Computed values

bare Al(111), ordered monolayer of the amine C18H39N (R-NH2 → RNH2*, R = octadecyl), 3.63 molecules per nm², 1 per cell by rev-vdW-DF2 (remark: this kind of calculation missed its lab check; such tilts were far too large) -> chain tilt with respect to the substrate normal 49 deg